Simulation summary

PBEsol+DMFT at 600 K, paramagnetic run on rhombohedral copper magnesium rhodium oxide Cu4MgRh3O8 [R-3m, no. 166], double counting: following, bands: pbesol, kelvin: 600 finished: DMFT gap in the paramagnetic phase = 0.0 eV, DFT+DMFT mass enhancement factor = 1.01, γ per formula unit (DMFT) = 32.0 mJ/(mol K²), maximum persistent local moment μ_loc (one Cartesian component, paramagnetic DMFT) = 0.00 μ_B, largest DMFT instantaneous local moment m_inst along the spin quantisation axis = 1.03 μ_B
PBEsol+DMFT at 600 K with a fixed double counting, paramagnetic run on orthorhombic nickel chromium selenide Ni2CrSe3 [Pmmn, no. 59], double counting: fixed, kelvin: 600 finished: DMFT gap in the paramagnetic phase = 0.0 eV, DFT+DMFT mass enhancement factor = 1.72, γ per formula unit (DMFT) = 15.4 mJ/(mol K²), local magnetic moment at long times in dynamical mean-field theory = 1.00 μ_B, instantaneous on-site magnetic moment m_inst (DMFT) = 2.4 μ_B